Calculations on P_Te in trigonal InGa3TeSe3 (space group P3m1, trigonal) (at a (0001) biaxial strain of -0.75% (ordered structure's axes), site fraction 1/4) with LDA (remark: doubtful) yield a net spin magnetisation per cell of 0.000 μ_B and a largest single-site spin moment (m_max) of 0.000 μ_B.
Calculations on Sb substituting for S in PdSeS (space group P21/c) (1 in 8) with PET-OMAD-S (machine-learned potential) (remark: doubtful: it includes the strain energy of another functional's geometry) yield a ΔE_sub of 0.14 eV.
Calculations on Al_Ge (site 2 of 3) in monoclinic SnGe3Si2N8 (space group Pm, monoclinic) (sublattice concentration 1/6) with HSE06 (remark: doubtful) yield a net spin magnetisation per cell of 1 μ_B.
With r2SCAN+D3(BJ), we obtain for monoclinic W3MoS4TeSe3 (space group Pm, monoclinic) a hole conductivity effective mass (directional harmonic mean) of 0.860 m₀ and an enthalpy of mixing ΔH_mix from the Pm end members W3MoS4Se4 and W3MoS4Te4 of 8.700 meV/atom.